DFT results

O vacancy with added NH near the interface of nitrided SiO2 on the polar faces of 4H-SiC, 0.9 Å deep in nitrided amorphous SiO2, counted from interface 1 (Si face (0001) of 4H-SiC)
functional: r²SCAN
remark: one site in one model; the passivant doesn't stay bonded at the defect; this method missed its lab check
r(C-H) at charge 0: 1.087 Å
harmonic C-H stretching-mode wavenumber (q = 0): 3119 1/cm
anharmonic C-H stretch wavenumber, charge state 0: 2997 1/cm
harmonic ω(C-D) at charge state 0: 2290 1/cm
anharmonic fundamental C–²H stretch wavenumber, charge state 0: 2224 1/cm